{"compound": "ferroelectric lithium metaniobate", "space_group": "No. 161", "system": "Bi-on-Li substitution, substitution level 1/8", "method": "r²SCAN+rVV10", "remark": "doubtful: the moment doesn't fit the electron count, so bands are partly filled on this k-mesh", "cell spin magnetic moment [μ_B]": 0.736, "max. atomic spin moment m_s [μ_B]": 0.075}
{"compound": "LiNbO3-type zinc metagermanate", "system": "B-on-Ge substitution, substitution level 1/8", "method": "DFT (PBEsol)", "cell spin magnetic moment [μ_B]": 1, "max. atomic spin moment m_s [μ_B]": 0.120}
{"compound": "Li₇TaO₆", "space_group": "No. 146", "system": "Ir-on-Ta substitution, substitution level 1/4", "method": "DFT (PBEsol)", "cell spin magnetic moment [μ_B]": 2, "max. atomic spin moment m_s [μ_B]": 0.926}
{"compound": "Y4Al4O11", "space_group": "Pm", "system": "Zr substituting for Y (site 1 of 4), 1 in 8", "method": "DFT (PBEsol)", "cell spin magnetic moment [μ_B]": 1, "max. atomic spin moment m_s [μ_B]": 0.455}